Q: What does PBEsol+DMFT give for FeTi2Si2 (P4/mbm) (+1% biaxial strain in the (100) plane)?
A: The maximum dynamically screened moment of a d shell in the paramagnetic state is 0.699 Bohr magnetons, the largest instantaneous d-electron local moment is 1.813 Bohr magnetons and the quasiparticle mass enhancement 1/Z is 1.834.

Q: What does PBEsol+DMFT give for Mn₃Al₅ (Cmmm, #65) ((001) plane strained biaxially by -1.5%)?
A: The maximum dynamically screened moment of a d shell in the paramagnetic state is 2.221 Bohr magnetons and the largest instantaneous d-electron local moment is 2.726 Bohr magnetons.

Q: What does PBEsol+DMFT give for TiSnTe4 (Cmc21)?
A: The maximum dynamically screened moment of a d shell in the paramagnetic state is 0.087 Bohr magnetons, the largest instantaneous d-electron local moment is 1.592 Bohr magnetons and the quasiparticle mass enhancement 1/Z is 1.136.

Q: What does PBEsol+DMFT give for Sc₂CrPt₉ (P4/mmm, #123)?
A: The maximum dynamically screened moment of a d shell in the paramagnetic state is 3.793 Bohr magnetons and the largest instantaneous d-electron local moment is 3.982 Bohr magnetons.

Q: What does PBEsol+DMFT give for MnP₂Se₂ (P3̄m1, #164)?
A: The maximum dynamically screened moment of a d shell in the paramagnetic state is 3.009 Bohr magnetons and the largest instantaneous d-electron local moment is 3.305 Bohr magnetons.

Q: What does PBEsol+DMFT give for PdF₂ (Fm3̄m, #225)?
A: The maximum dynamically screened moment of a d shell in the paramagnetic state is 1.893 Bohr magnetons and the largest instantaneous d-electron local moment is 1.921 Bohr magnetons.

Task: estimate the PBEsol+DMFT result for V₃Mn₄Ga (R3̄m, #166) (in the V₃Mn₄Si lattice).
Answer: maximum dynamically screened moment of a d shell in the paramagnetic state 0.476 Bohr magnetons, largest instantaneous d-electron local moment 1.983 Bohr magnetons and quasiparticle mass enhancement 1/Z 1.488

Q: What does PBEsol+DMFT give for Mn2Ag (I4/mmm) (remark: not the ground state)?
A: The maximum dynamically screened moment of a d shell in the paramagnetic state is 3.719 Bohr magnetons and the largest instantaneous d-electron local moment is 3.830 Bohr magnetons.

Task: estimate the PBEsol+DMFT result for Sc2CoSnGe (C2/m).
Answer: maximum dynamically screened moment of a d shell in the paramagnetic state 0.126 Bohr magnetons, largest instantaneous d-electron local moment 1.395 Bohr magnetons and quasiparticle mass enhancement 1/Z 1.140

Q: What does PBEsol+DMFT give for IrCo6Ni5 (Cmmm) (+3% uniaxial strain along [001])?
A: The maximum dynamically screened moment of a d shell in the paramagnetic state is 1.143 Bohr magnetons, the largest instantaneous d-electron local moment is 1.723 Bohr magnetons and the quasiparticle mass enhancement 1/Z is 2.741.

Q: What does PBEsol+DMFT give for Sc₂Ni₂Zn (Immm, #71) (under an applied pressure of 6 GPa)?
A: The maximum dynamically screened moment of a d shell in the paramagnetic state is 0.000 Bohr magnetons, the largest instantaneous d-electron local moment is 0.984 Bohr magnetons and the quasiparticle mass enhancement 1/Z is 1.072.

Task: estimate the PBEsol+DMFT result for V2FeCo3 (C2) (+1.5% biaxial strain in the (001) plane).
Answer: maximum dynamically screened moment of a d shell in the paramagnetic state 1.211 Bohr magnetons, largest instantaneous d-electron local moment 2.083 Bohr magnetons and quasiparticle mass enhancement 1/Z 1.928

Task: estimate the PBEsol+DMFT result for Pt₃Pd₂Cu (P3̄m1, #164) (under an applied pressure of 3 GPa).
Answer: maximum dynamically screened moment of a d shell in the paramagnetic state 0.102 Bohr magnetons, largest instantaneous d-electron local moment 0.732 Bohr magnetons and quasiparticle mass enhancement 1/Z 1.071

Task: estimate the PBEsol+DMFT result for Ni₃Fe (Pmmn, #59).
Answer: maximum dynamically screened moment of a d shell in the paramagnetic state 2.426 Bohr magnetons and largest instantaneous d-electron local moment 2.690 Bohr magnetons

Task: estimate the PBEsol+DMFT result for Fe₂Ni₉Si (P4/mmm, #123).
Answer: maximum dynamically screened moment of a d shell in the paramagnetic state 2.528 Bohr magnetons and largest instantaneous d-electron local moment 2.751 Bohr magnetons

Q: What does PBEsol+DMFT give for ScTi2As (Cmcm) (on the lattice of ScZr2As)?
A: The maximum dynamically screened moment of a d shell in the paramagnetic state is 0.356 Bohr magnetons, the largest instantaneous d-electron local moment is 1.715 Bohr magnetons and the quasiparticle mass enhancement 1/Z is 1.255.

Q: What does PBEsol+DMFT give for TiMnGaC (P6̄m2, #187)?
A: The maximum dynamically screened moment of a d shell in the paramagnetic state is 0.808 Bohr magnetons, the largest instantaneous d-electron local moment is 2.068 Bohr magnetons and the quasiparticle mass enhancement 1/Z is 1.774.

Task: estimate the PBEsol+DMFT result for Mg₃NbAu₄ (P4/mmm, #123) (under biaxial strain of +2% in the (001) plane, other dimensions fixed).
Answer: maximum dynamically screened moment of a d shell in the paramagnetic state 0.249 Bohr magnetons, largest instantaneous d-electron local moment 1.823 Bohr magnetons and quasiparticle mass enhancement 1/Z 1.105

Q: What does PBEsol+DMFT give for Co₂TaSi₂ (I4/mmm, #139) ((100) plane strained biaxially by -1.2%)?
A: The maximum dynamically screened moment of a d shell in the paramagnetic state is 0.099 Bohr magnetons, the largest instantaneous d-electron local moment is 1.330 Bohr magnetons and the quasiparticle mass enhancement 1/Z is 1.208.

Task: estimate the PBEsol+DMFT result for orthorhombic perovskite SrMoO₃ (Imma, #74) (under biaxial strain of +1.6% in the (001) plane, other dimensions fixed).
Answer: maximum dynamically screened moment of a d shell in the paramagnetic state 0.465 Bohr magnetons, largest instantaneous d-electron local moment 1.775 Bohr magnetons and quasiparticle mass enhancement 1/Z 1.506

Q: What does PBEsol+DMFT give for TiCoCu (I4mm) (+1.6% biaxial strain in the (001) plane)?
A: The maximum dynamically screened moment of a d shell in the paramagnetic state is 0.390 Bohr magnetons, the largest instantaneous d-electron local moment is 1.619 Bohr magnetons and the quasiparticle mass enhancement 1/Z is 1.513.

Q: What does PBEsol+DMFT give for MgV2Se4 (C2/m)?
A: The maximum dynamically screened moment of a d shell in the paramagnetic state is 1.003 Bohr magnetons, the largest instantaneous d-electron local moment is 2.061 Bohr magnetons and the quasiparticle mass enhancement 1/Z is 2.223.

Q: What does PBEsol+DMFT give for SrMoWS₆ (C2, #5)?
A: The maximum dynamically screened moment of a d shell in the paramagnetic state is 0.047 Bohr magnetons and the largest instantaneous d-electron local moment is 1.708 Bohr magnetons.

Task: estimate the PBEsol+DMFT result for PtSnMoS₆ (P3m1, #156).
Answer: maximum dynamically screened moment of a d shell in the paramagnetic state 0.343 Bohr magnetons, largest instantaneous d-electron local moment 1.888 Bohr magnetons and quasiparticle mass enhancement 1/Z 1.318

Q: What does PBEsol+DMFT give for Ni₈AgAu (P2/m, #10)?
A: The maximum dynamically screened moment of a d shell in the paramagnetic state is 0.411 Bohr magnetons, the largest instantaneous d-electron local moment is 1.044 Bohr magnetons and the quasiparticle mass enhancement 1/Z is 2.683.

Q: What does PBEsol+DMFT give for CoAu₂Pd (P4/mmm, #123)?
A: The maximum dynamically screened moment of a d shell in the paramagnetic state is 1.804 Bohr magnetons and the largest instantaneous d-electron local moment is 1.930 Bohr magnetons.

Q: What does PBEsol+DMFT give for Ni3Au (P63/mmc) (on the lattice of Ni3In)?
A: The maximum dynamically screened moment of a d shell in the paramagnetic state is 0.434 Bohr magnetons, the largest instantaneous d-electron local moment is 1.034 Bohr magnetons and the quasiparticle mass enhancement 1/Z is 2.916.

Task: estimate the PBEsol+DMFT result for TaTiCo₆ (Pmm2, #25).
Answer: maximum dynamically screened moment of a d shell in the paramagnetic state 0.338 Bohr magnetons, largest instantaneous d-electron local moment 1.616 Bohr magnetons and quasiparticle mass enhancement 1/Z 1.575

Task: estimate the PBEsol+DMFT result for Ru₅InAl₄ (P4/mmm, #123).
Answer: maximum dynamically screened moment of a d shell in the paramagnetic state 0.171 Bohr magnetons, largest instantaneous d-electron local moment 1.434 Bohr magnetons and quasiparticle mass enhancement 1/Z 1.224

Task: estimate the PBEsol+DMFT result for Mn3Pt (P-4m2) (-0.8% uniaxial strain along [100]).
Answer: maximum dynamically screened moment of a d shell in the paramagnetic state 2.922 Bohr magnetons and largest instantaneous d-electron local moment 3.268 Bohr magnetons

Task: estimate the PBEsol+DMFT result for NbWGe2Si2 (C2/m) (at 10 GPa).
Answer: maximum dynamically screened moment of a d shell in the paramagnetic state 0.100 Bohr magnetons, largest instantaneous d-electron local moment 1.713 Bohr magnetons and quasiparticle mass enhancement 1/Z 1.042

Q: What does PBEsol+DMFT give for FeAl (Pnma, #62)?
A: The maximum dynamically screened moment of a d shell in the paramagnetic state is 1.154 Bohr magnetons, the largest instantaneous d-electron local moment is 2.011 Bohr magnetons and the quasiparticle mass enhancement 1/Z is 2.586.